Computed values

| Formula | Method | Remark | Electron barrier [eV] | Hole barrier [eV] |
|---|---|---|---|---|
| P-6m2 WN(10-10) on I4/mmm SnF4(001) | r2SCAN+rVV10 with HSE06 band edges | this method failed a lab check: a barrier's change between two metals on one substrate | 0.08 | 5.47 |
| Fm-3m Ir(110)/Cm ScAl3N4(010) [wurtzite (11-20)] Schottky contact | r2SCAN+rVV10 with HSE06 band edges | this method failed a lab check: a barrier's change between two metals on one substrate | 2.70 | 2.34 |
| Fm-3m ZrN(100)/P2_12_12 As2SO6(001) Schottky contact | r2SCAN+rVV10 with HSE06 band edges | this method failed a lab check: a barrier's change between two metals on one substrate | 1.81 | 3.90 |
| P-6m2 NbN(10-10) on Cmc21 Mg2PN3(100) | r2SCAN+rVV10 with HSE06 band edges | this method failed a lab check: a barrier's change between two metals on one substrate | 4.38 | 0.77 |